Computed values

At the SCAN level, 2H-GaSb (under 2 GPa pressure) (remark: doubtful: it includes the strain energy of another functional's geometry) shows an enthalpy relative to the R-3m structure of -348.5 meV/atom.